First-principles data

Task: estimate the rev-vdW-DF2 result for one I atom filling a single Si vacancy 0.7 Å beneath the Si/Ti-terminated (210) facet of TiSi (axes b < c < a, I relaxes off the site).
Answer: height of I above the clean surface's top atoms 1.10 Å, displacement of I from the lattice site 1.81 Å, distance from I to the nearest Ti 2.78 Å, distance from I to the nearest Si 3.07 Å, Bader charge of I -0.55 e and largest displacement of a host atom 0.19 Å